{"compound": "Y3CuO5", "space_group": "P2_1/m", "method": "r²SCAN", "ΔEf [eV/atom]": -3.25}
{"compound": "NbMoMn3P5", "space_group": "P-6m2", "method": "r2SCAN+rVV10", "ΔEf [eV/atom]": -0.71}
{"compound": "K8SrCaW4ReO20(AsO4)", "space_group": "P1", "method": "HSE06", "ΔEf [eV/atom]": -2.19}
{"compound": "K3Mg3Mn2Zn7P9", "space_group": "Cm", "method": "r²SCAN", "ΔEf [eV/atom]": -0.57}